* wurtzite zinc monoxide: HSE06 distance from Zn to O (the 3 nearest O) 1.98 Å, stretching force constant between Zn and O (the 3 nearest O) 5.6 eV/Å², distance from Zn to O (the 4th nearest O) 1.99 Å, stretching force constant between Zn and O (the 4th nearest O) 5.2 eV/Å²